Within DFT-r2SCAN, YInHf2O7 (space group Imma) is found to have a GH of 87.30 GPa, an E_VRH of 225.2 GPa, a Hill-averaged Poisson ratio of 0.290, a speed of sound (longitudinal, polycrystalline) of 6.088 km s⁻¹ and a transverse acoustic velocity vT in polycrystalline form of 3.313 km s⁻¹.
Within rev-vdW-DF2, SO3 (space group P-421c, #114) (pressure: 1 GPa) is found to have a calculated energy gap of 5.16 eV.